Simulation summary

Cd₃SF₄ (R3̄m) was studied in r²SCAN, where its electronic permittivity by r2SCAN equals 4.10. NbFe10Co16Ni8Ga13 (Pmm2) was studied in r²SCAN, where its density equals 8.67 g/cm³, its energy above competing phases equals 45 meV/atom, its cohesive energy equals 4.49 eV/atom and its states at Fermi level equals 0.34 per eV per atom.